| crystal | system | theory | remark | bond length averaged over the stretching bonds [angstrom] |
|---|---|---|---|---|
| low-cristobalite SiO2(101) (single-silanol coverage: 4.9 nm⁻²) | band of the Si-O stretch of OH bonded to Si (mixed with the motion of the slab's own bonds; bend of OH bonded to Si; the higher in wavenumber of 2 such; 4 modes per cell) at the reacting site after the step Zn-O-H* + HfCl4 → Zn-O-HfCl3* + HCl (earlier: ZnMe2 binds at O-H and loses Me as CH4, then H2O replaces the grafted group's Me with OH, releasing CH4), 1.6 nm² cell | rev-vdW-DF2 | the product may have lower forms | 1.639 |